Computed values

Compound, System, Method, Remark, Result
"otherwise H-covered Si0.75Ge0.25(001)-2×1, strained to the lattice of Si (−1.0%)", "reaction SiH2Cl2(g) → SiH2Cl* + Cl* (dissociative adsorption; SiH2Cl goes to the Ge atom and Cl to the Si atom) at the two atoms of one dimer (bare Si and bare Ge), 2.36 nm² cell", r2SCAN+rVV10, one random arrangement of the alloy, Si-Ge distance at the transition state (a bond that the reaction forms) 2.84 Å; Cl-Si distance at the transition state (a bond that the reaction forms) 2.33 Å; Si-Cl distance at the transition state (a bond that the reaction breaks) 2.22 Å; lower bound on the transition state's imaginary frequency 63 cm-1
polar orthorhombic (Pca21) ZrO2 with Ge on 6.25% of the cation sites, "stress-free, one quasi-random Zr30Ge2O64 cell", HSE, -, mean static permittivity (at fixed strain) 27.1; static permittivity along the long axis a (at fixed strain) 20.3; static permittivity along b (at fixed strain) 30.3; static permittivity along the polar axis c (at fixed strain) 30.8